Calculated properties

HSE06 run on BiCdP (#5) (remark: doubtful) finished: calculated band gap = 0.25 eV
r²SCANh run on ordered Mg0.5Cd0.25Zn0.25S (#8) finished: calculated band gap = 3.28 eV
HSE06 run on CdCu2Pd4Y (#166) finished: calculated band gap = 0.00 eV
HSE06+D3 run on ScHI2 (#160), strained +4.5% in shear between [1-100] and [0001] finished: calculated band gap = 2.91 eV
LDA run on ordered Mg0.8Zn0.2Se0.2Te0.8 (#8), (001)-plane biaxial strain: +2.25% finished: calculated band gap = 1.80 eV
HSE06+D3 run on dimorphite (As4S3), at 1.5 GPa finished: calculated band gap = 2.55 eV
HSE06 run on ordered Cu2Cd0.5Hg0.5SnTe4 (#38) finished: calculated band gap = 0.42 eV
r²SCAN+D3(BJ) run on UCs2O4 (#139), (001)-plane biaxial strain: +1.5% finished: calculated band gap = 2.03 eV